## Cu (Fm-3m), interstitial-substitutional B-F pair (F on the Cu site), 108-site cell, 3.49 Å separation, no common host neighbours, B with 6 Cu neighbours
r²SCAN results
remark: not checked against measurements; the lone B has another site of nearly the same energy; the interaction reaches far, so further shells and periodic images may matter
binding energy (positive if they attract): 0.159 eV

## Si0.5Ge0.5(100)-(2×1), with one Cl on each dimer atom, etch step (*Ge)2(*GeCl)SiCl + HCl(g) → (*Ge)2SiCl2 + *GeHCl (HCl breaking the Si-Ge dimer bond), at the Si that starts bonded to Cl at 2.04, Ge at 2.38, Ge at 2.39 and Ge at 2.46 Å, whose 2.46 Å bond breaks, 1.22 nm² cell
rev-vdW-DF2//r2SCAN+rVV10 results
remark: r2SCAN+rVV10 missed its lab check on barriers; one random arrangement of the alloy
activation barrier (from the adsorbed state): 1.54 eV
transition-state energy (relative to the separated reactants): 1.38 eV
reverse barrier: 1.46 eV
overall barrier (largest rise from any state to a later one): 1.54 eV

## intermediate in the aqueous cleavage of the Si-O bond of Si(OH)-O at a bridgehead of the cage Si(OSiH2O)3SiH (a cluster model of SiO2) by H3PO4, 3 further explicit waters, etchant at 1 mol/L, associative path; at this point: adduct
ωB97M-V/SMD//B3LYP-D4 results
Si-O Wiberg bond order (bond to the leaving group): 0.57
intrinsic atomic orbital charge on the central Si: 1.87 e
intrinsic atomic orbital charge on the leaving O: -1.03 e

## gas-phase oxidative addition MoCp2 + H2 → MoH2Cp2
PBE0-D3(BJ)//ωB97X-D3(BJ) results
remark: the same calculation in ωB97M-V missed its lab check on transition metals' reaction enthalpies
reaction enthalpy at 298 K: -114.5 kJ/mol

## gaseous TaCl5(C2H4), name: pentachloro(ethylene)tantalum
B2GP-PLYP-D3(BJ)//ωB97X-D3(BJ) results
remark: not checked against measurements
vertical ionization energy: 10.70 eV
adiabatic ionization energy (the cation is rearranged): 9.35 eV
vertical electron affinity: 2.13 eV
adiabatic electron affinity: 2.61 eV
anion vertical detachment energy: 3.22 eV

## amorphous TiO2 with 4.1 OH per nm², reaction Ru(tmm)(CO)3 → Ru(tmm)(CO)2* + CO (Ru(tmm)(CO)3 = tricarbonyl(trimethylenemethane)ruthenium) at a full inhibitor layer of butanethiol (bound by BuSH + OH* → C4H9S* + H2O; 2.7 per nm²), less one molecule per cell,, 1.46 nm² cell, gas at 10 Pa
transition-state theory on r2SCAN+rVV10 results
remark: not checked against measurements; from a constrained structure, not a true saddle; one patch of a glass that a learned potential made; with estimated vibrations
log10 of the net rate per site in s⁻¹, ignoring competing reactions (150 °C): -14.9
log10 of the net rate per site in s⁻¹, ignoring competing reactions (250 °C): -12.2
log10 of the net rate per site in s⁻¹, ignoring competing reactions (350 °C): -10.4

## amorphous InGaZnO4 of low density (5.53 g/cm³), O vacancy (charge +1; the missing O was bonded to 1 In, 1 Ga and 1 Zn; nearest metals Ga at 1.7 Å, Zn at 1.9 Å, In at 2.3 Å, Ga at 2.8 Å and Ga at 3.3 Å)
r²SCAN results
remark: not checked against measurements; a learned potential made the glass; this form is never the stable one in HSE06
standard deviation of the whole ESR pattern from In, Ga and H hyperfine splittings: 66.6 mT
standard deviation of the whole ESR pattern from In, Ga and H hyperfine splittings (without the nucleus that adds most): 20.2 mT
participation ratio of the spin (as a share of a cell of about 170 atoms): 0.047

## clean alpha-phase MoO3(010) substrate after NH3 adsorption, molecular adsorption, coverage 0.77 nm⁻²
r2SCAN+rVV10 results
shortest nonbonded distance from adsorbate N to surface Mo: 3.54 Å
largest change in N-H bond length on adsorption: 0.001 Å

## amorphous indium zinc oxide with an atomic In:Zn ratio of 1:1, In atom (with a share of the trapped electrons; neighbours O at 2.25, 2.26, 2.31, 2.33 and 2.50 Å; nearest metal Zn at 3.04 Å; 2.6 Å from the defect) at interstitial H (charge -1; as a hydroxyl; nearest metals In at 2.6 Å, Zn at 2.6 Å, In at 2.6 Å, Zn at 2.7 Å and In at 2.9 Å)
r²SCAN results
remark: such values missed their lab check, which had only other elements; a learned potential made the glass; it may ionize in a larger cell; metals trap two of the electrons, and in HSE06 such forms are almost never as stable as charge +1
quadrupole coupling C_Q of ¹¹⁵In: -160 MHz
field-gradient asymmetry η: 0.80

## amorphous gallium zinc oxide with an atomic Ga:Zn ratio of 1:5, O atom (bonded to 5 Zn at 1.92 to 2.31 Å), defect-free quenched configuration #2
r2SCAN with semicore states results
remark: such values missed their lab check; a learned potential made the glass
quadrupole coupling C_Q of ¹⁷O: -1.62 MHz

## dried amorphous SiO2 surface with strained, exposed Si and a free OH density of 1.4 nm⁻², N atom (bonded to 2 H and C, and to Si of the surface) of intact adsorbed BuNH2, at a coverage of 0.69/nm²
r2SCAN ΔSCF on r2SCAN+rVV10 geometries results
remark: not checked against measurements; one small patch, and a learned potential made the glass; the surface is metastable, as it has a lower form
core-level N 1s binding-energy shift (relative to N bonded to 2 H and C in gaseous BuNH2): 2.72 eV
initial-state part of the N 1s shift (relative to N bonded to 2 H and C in gaseous BuNH2): 3.79 eV
final-state (screening) part of the N 1s shift (relative to N bonded to 2 H and C in gaseous BuNH2): -1.07 eV

## reaction AlH(Me-amd)* → AlH* + Me-amd* on Al-terminated θ-CuAl2(001), Me-amd: N,N'-dimethylacetamidinate
harmonic transition-state theory on optB88-vdW//rev-vdW-DF2 results
remark: the same calculation in rev-vdW-DF2 missed its lab check on barriers
log10 of the forward rate constant in s⁻¹ (200 °C): 7.7
log10 of the forward rate constant in s⁻¹ (300 °C): 8.9
log10 of the forward rate constant in s⁻¹ (400 °C): 9.8
log10 of the backward rate constant in s⁻¹ (300 °C, per site at unit coverages): 8.3

## ZB GaAs, Cd substitutional on Ga (CdGa), q = -1
r²SCAN results
displacement of Cd from the lattice site: 0.00 Å

## free pair of neutral chromium and gallium atoms, energetically most favorable electronic state identified
scalar-relativistic r2SCAN results
energy of the next electron configuration found above the lowest (0.5 Å apart): 0.70 eV
energy of the next electron configuration found above the lowest (0.6 Å apart): 0.58 eV
energy of the next electron configuration found above the lowest (0.7 Å apart): 0.54 eV
energy of the next electron configuration found above the lowest (0.8 Å apart): 0.56 eV
energy of the next electron configuration found above the lowest (0.9 Å apart): 0.62 eV
energy of the next electron configuration found above the lowest (1 Å apart): 0.94 eV

## reaction [RuCl2(CO)3]2(g) + 13 SiH2Cl2(g) → Ru2Si3(s) + 10 SiHCl3(g) + 6 CO(g) + 8 H2(g)
r2SCAN+rVV10//rev-vdW-DF2 results
remark: this method missed its lab check, putting depositions too far uphill
electronic reaction energy: -0.46 eV
reaction free energy with each gas at 1 bar (200 °C): -6.71 eV
reaction free energy with each gas at 1 bar (300 °C): -7.85 eV
reaction free energy with each gas at 1 bar (400 °C): -9.01 eV

## cubic diamond (C), vacancy–H complex (V_C–H_i), charge -1, spin 1, about C3v symmetry, nucleus: C with 4 C at 1.54 to 1.55 Å, 2.44 Å from the atom with the most spin, mean of 6 alike
r2SCAN on HSE06 geometries results
remark: in a test radical the isotropic part was over 25% off the all-electron value
isotropic ¹³C hyperfine coupling a: 15.8 MHz
axial ¹³C hyperfine coupling b (A∥ = a + 2b): 2.09 MHz